Be2ZnCdS4 (Pm) / optPBE-vdW / softest optical mode frequency at q = 0 (negative if unstable) 62.35 1/cm
KGaO₂ (Pna2₁), on the lattice of KAlO2 / PBEsol / softest optical mode frequency at q = 0 (negative if unstable) 53.21 1/cm
AgCuIn₂S₄ (I4̄2m) / PBEsol / softest optical mode frequency at q = 0 (negative if unstable) 49.00 1/cm / average lattice thermal conductivity at 300 K 3.834 W/m·K / lattice thermal conductivity perpendicular to the c axis at 300 K 4.121 W/m·K / isotropic average of the lattice thermal conductivity tensor at 300 K in the absence of isotopic disorder 3.851 W/m·K
HfZrNbN3 (P-6m2) / PET-MAD-S 1.6 (machine-learned potential) / softest optical mode frequency at q = 0 (negative if unstable) 73.51 1/cm
MgZr2Si (P4/mmm) / HSE06 / softest optical mode frequency at q = 0 (negative if unstable) 171.7 1/cm
BaNiSn₃ (I4mm) / PET-OMAD-S (machine-learned potential) / softest optical mode frequency at q = 0 (negative if unstable) 72.92 1/cm
Sr2PtNi3 (R-3m) / HSE06 / softest optical mode frequency at q = 0 (negative if unstable) 79.73 1/cm
Ag2InBSe4 (I-4) / LDA / softest optical mode frequency at q = 0 (negative if unstable) 21.66 1/cm